orthorhombic Hf$_{3}$B$_{4}$ (Immm) | r2SCAN+rVV10 | atomic volume: 12 Å3/atom
hexagonal Nd$_{3}$TaO$_{4}$Cl$_{6}$ (P6$_{3}$/m) | r2SCAN+rVV10 | atomic volume: 20 Å3/atom